Calculated properties

r2SCAN gives YTaRh2Sb2 (Pmn21, #31) a CBM effective mass of 1.00 m0.
r2SCAN predicts that NbNiPt5 (P4/mmm, #123) has an average Bader volume per Nb atom of 11.3 Å^3, an average Bader volume per Ni atom of 9.8 Å^3 and an average Bader volume per Pt atom of 17.5 Å^3.
r2SCAN predicts that Ca2RhIr3As4 (P-4m2) has an imaginary part of the interband dielectric function at 3 eV of 8.2 and an imaginary part of the interband dielectric function at 5 eV of 6.7.
r2SCAN predicts that Pd3GaBi2 (Cmc21, #36) has an E_f of -0.4 eV/atom.